Computed values

Within PET-OMAD-S (machine-learned potential), Nb2GaC in R3m is found to have a volume per atom of 14 Å^3/atom.
Within PET-OMat-S (machine-learned potential), La3Y3MgIn2Al3 in Imm2 is found to have a volume per atom of 27 Å^3/atom.